crystal & symmetry & functional & result \\
\hline
(110) tetragonal Zr$_8$CoPd$_6$Au$_2$Pb$_8$ surface & #111 & PBEsol & surface energy per unit area 1.4 J m⁻² \\
monoclinic Mn$_3$PtS$_6$ & #12 & r2SCAN & maximum atomic magnetic moment μ$_{max}$ 4.16 Bohr magnetons; magnetization 0.00 T; abs(P(E$_F$)) 0.00 %; lowest energy among non-FM spin configurations, referenced to FM -14 meV per magnetic atom \\